Within r2SCAN+rVV10, layered hexagonal GaN alloyed with Dy (8.33% of the cation sublattice), flat layers imposed (stress-free, one quasi-random Ga44Dy4N48 cell) is found to have a volume per cation site of 23.10 Å3 and a c/a ratio of 1.401.